Simulation summary

Formula & Symmetry & System & Method & Remark & Result \\
\hline
RhCo3Al4 & P4/mmm & Ru substituting for Rh, 1 in 4 & DFT (LDA) & - & N(E) within ~0.4 eV of EF 0.426 states/eV per atom \\
Cd₅Se₄Te & #82 & (100) face, 19.5 Å thin film & GAM & - & IP 5.34 eV \\
Hf4Te3SeH4I4 & R3m & - & DFT (LDA) & doubtful: it includes the strain energy of another functional's geometry & mixing enthalpy with respect to R3m HfTeHI and R3m HfSeHI 1.871 meV/atom \\
vanadium ditelluride (VTe₂) & #164 & Sn substituting for vanadium (Sn_{V}), site fraction 1/9 & rVV10 & - & cell length a 3.860 Å; c 6.376 Å; average distance from the dopant site to its 6 nearest neighbors 2.970 Å; volumetric strain based on volume per atom 3.308 % \\